the exchange reaction ReF6(g) + AlH(CH3)2(g) → ReHF5(g) + Al(CH3)2F(g) was studied in PW6B95-D3(BJ)//ωB97X-D3(BJ) (remark: not checked against measurements; strong spin-orbit coupling is left out), where its transition-state enthalpy at 298 K (relative to the separated reactants, doublet path, step 1 of 2) equals -15.5 kJ/mol.